Computed values

1. GaN, interstitial Ni, charge +2, spin 1, about C3v symmetry, nucleus: Ni with 6 N at 2.08 to 2.33 Å and 6 Ga at 2.29 to 2.63 Å, part of the defect and with the most spin: DD-PBE0 on HSE06 geometries (remark: transition-metal guests' couplings missed their lab check; much of the isotropic part may be the PAW potential's error; the orbital term is left out, and may be large) isotropic ⁶¹Ni hyperfine coupling a 61.1 MHz
2. 4H-SiC in P63mc, interstitial Ni, 4H polytype, charge +1, spin 1/2, about Cs symmetry, nucleus: Ni with 4 C at 1.90 to 2.07 Å and 6 Si at 2.22 to 2.37 Å, part of the defect and with the most spin: r2SCAN on HSE06 geometries (remark: transition-metal guests' couplings missed their lab check; much of the isotropic part may be the PAW potential's error; the orbital term is left out, and may be large) isotropic ⁶¹Ni hyperfine coupling a 31.8 MHz
3. m-HfO2, Ni on the Hf site, charge -1, spin 1/2, about C1 symmetry, nucleus: Ni with 6 O at 1.86 to 2.22 Å, part of the defect and with the most spin: hybrid DFT (HSE06) (remark: transition-metal guests' couplings missed their lab check; the ground state is unsure; much of the isotropic part may be the PAW potential's error; the orbital term is left out, and may be large) isotropic ⁶¹Ni hyperfine coupling a 46.2 MHz
4. β-Ga2O3, Ni on the Ga site, charge 0, spin 1/2, on the Ga site with 6 O at a mean 2.00 Å, about C1 symmetry, nucleus: Ni with 6 O at 1.89 to 2.12 Å, part of the defect and with the most spin: PBEsol on HSE06 geometries (remark: transition-metal guests' couplings missed their lab check; much of the isotropic part may be the PAW potential's error; the orbital term is left out, and may be large) isotropic ⁶¹Ni hyperfine coupling a 45.2 MHz
5. bixbyite In2O3 in Ia-3, Ni on the In site, charge -1, spin 1, on the In site with 6 O at a mean 2.18 Å, about S6 symmetry, nucleus: Ni with 6 O at 2.15 Å, part of the defect and with the most spin: hybrid DFT (HSE06) (remark: transition-metal guests' couplings missed their lab check; much of the isotropic part may be the PAW potential's error; the orbital term is left out, and may be large) isotropic ⁶¹Ni hyperfine coupling a 73.8 MHz